DFT results

Formula  Space group  Functional  Bulk modulus [GPa]
Ag2CaBaP2  #164  r2SCAN  62
AgGa9Al2  C2/m  r2SCAN  63
Cu4RhNb  #216  r2SCAN  206
RbAcPdO3  C2/m  r2SCAN  72
Zr9S2  #141  r2SCAN  111
AgTi4Si4  #12  r2SCAN  147
Ca2O2F2  #12  r2SCAN  94
C16H4N4Cl4  #2  r2SCAN+rVV10  15
GaAu5Sc6  #65  r2SCAN  110
Sn3In3Ca2  #47  r2SCAN  46
AuCu3S2  #1  r2SCAN  62
KAl3(SO4)2(OH)6  R-3m  r2SCAN  64
Ni2Ta4N  #227  r2SCAN  260
Al8Pt3Ca3  #12  r2SCAN  94
Cu2Mg2Ba  #12  r2SCAN  34
Sc2La2Ge2O  #139  r2SCAN  81
SnNi4Zr  #216  r2SCAN  180
Ga2Ir4CrSc  #123  r2SCAN  228
ScCeS3  #62  r2SCAN  78
ZnAuAg3  #12  r2SCAN  111
Zn3Pd2Ti2  #12  r2SCAN  127
Bi3AgBa4O12  #229  r2SCAN  116
N2H7VO5P  #4  r2SCAN+U+rVV10  47
NbTaCuS4  #156  r2SCAN+rVV10  71
Pb3Ca  #221  r2SCAN  42
CoFe7  #71  r2SCAN  181
TbCu4Al8  I4/mmm  r2SCAN  114
RuCoMg2Ge2  #72  r2SCAN  101
Sn6RhSc2  #65  r2SCAN  74
NbPd9Sn2  P4/mmm  r2SCAN  178
Mg30MnTiO32  P4/mmm  r2SCAN+U  166
Ni2Mg2Sc3  #65  r2SCAN  65